Computed values

Crystal; Space group; Functional; Total magnetic moment per atom [Bohr magnetons per atom]
TiCr₂Ir₃; P2/c; DFT-r2SCAN; 0.0
BaYO(BO₃); P2₁/c; DFT-HSE06; 0.0
NbIn₅Al; P1̄; DFT-r2SCAN; 0.0
Fe₄Ru₃Pd; P6̄m2; DFT-r2SCAN; 0.0
Au₂TiSi; I4/mmm; DFT-r2SCAN; 0.0
Mg3Ta2N4; P21/m; DFT-r2SCAN; 0.0
GeTaWS₇; P1̄; r2SCAN+rVV10; 0.0
Na₂MgS₂; Ibam; r2SCANh; 0.0
Ca₂ZrS₄; Pnma; r2SCAN+rVV10; 0.0
NbCu₄; P6₃/mmc; DFT-r2SCAN; 0.0
BaInNb2N5; Pnma; DFT-r2SCAN; 0.0
Y₆CrGe; Amm2; DFT-r2SCAN; 0.0